{"compound": "Cu5O2(PO4)2", "space_group": "P-1", "method": "DFT (r2SCAN)", "mean on site force constant (Cu) [N/m]": 203, "mean on site force constant (P) [N/m]": 949, "mean on site force constant (O) [N/m]": 314}
{"compound": "CsAuPSeS2", "space_group": "C2/m", "method": "r2SCAN+rVV10", "mean on site force constant (Cs) [N/m]": 33, "mean on site force constant (Au) [N/m]": 131, "mean on site force constant (P) [N/m]": 330, "mean on site force constant (Se) [N/m]": 115, "mean on site force constant (S) [N/m]": 169}